ZrTa in No. 65 | r2SCAN+D3(BJ)-ATM+SOC | average volume per atom 19.9 Å^3/atom